formula; case; theory; remark; total spin magnetic moment (q = -1) [Bohr magnetons]; shortest bond length of the H atom, to N, charge state -1 [angstrom]; intrinsic atomic orbital (IAO) partial charge of H in charge state -1 [e]; maximum Hirshfeld spin moment on a single atom (C), charge state -1 [Bohr magnetons]
Si vacancy with added H near the interface of nitrided SiO2 on 4H-SiC(11-20); interface 1, 2.2 Å inside the 4H-SiC; HSE06; one site in one model; 2; 1.018; 0.31; 0.52